formula & space group & system & functional & remark & result \\
\hline
alpha-Al$_{2}$O$_{3}$ & R$\bar{3}$c, No. 167 & pair made of nitrogen replacing oxygen and interstitial copper, charge -1, spin 1/2, about C1 symmetry, nucleus: O with 4 Al at 1.85 to 2.00 Å, 1.9 Å from the atom with the most spin & PBEsol on HSE06 geometries & this charge is never the stable one & isotropic ¹⁷O HFCC -37.2 MHz; ¹⁷O anisotropic hfi parameter (A∥ − a)/2 -1.71 MHz; electric quadrupole interaction constant eQV_zz/h of O-17 2.31 MHz; spin density integrated over the atom's Voronoi cell 0.016 electrons \\
ferroelectric orthorhombic HfO$_{2}$ & - & pair made of aluminum replacing hafnium and nitrogen replacing oxygen, charge -1, spin 1/2, on the O site with 3 Hf at a mean 2.10 Å, about C1 symmetry, nucleus: O with 4 Hf at 2.12 to 2.27 Å, 2.91 Å from the atom with the most spin & r2SCAN on HSE06 geometries & the electron may be partly the host's own; in a test radical the isotropic part was over 25% off the all-electron value & isotropic ¹⁷O HFCC -6.90 MHz; ¹⁷O anisotropic hfi parameter (A∥ − a)/2 -3.49 MHz \\